DFT results

[r²SCAN+rVV10] LaCu (space group Pnma) (remark: doubtful: it includes the strain energy of another functional's geometry): formation energy = -0.16 eV/atom